oxygen substituting for nitrogen at the 180-degree domain wall on (21-30) in wurtzite AlN, kinked IDB* (one kink per 2½ cells) advancing by kink motion, +2% biaxial strain in the plane normal to the polar axis, defect charge +1, wall area per defect 82 Å²; r2SCAN on r2SCAN+rVV10 geometries (remark: not checked against measurements); ΔE‡ for motion of the undefected domain wall, same area of wall: 0.843 eV
vacant O site at the 180° domain wall lying in the (100) plane of the polar o-phase (Pca2₁) of Hf0.5Zr0.5O2, with the tetragonal pattern reversed and the polar layers in register, cations ordered in planes that alternate along c, charge 0, defect at (0.25, 0.75, 0.25) of the non-polar parent's cell, 3-fold O site, one defect per 51 Å² of wall, wall moving with oxygen crossing the cation plane; LDA on r2SCAN+rVV10 geometries (remark: not checked against measurements); ΔE‡ for motion of the undefected domain wall, same area of wall: 0.138 eV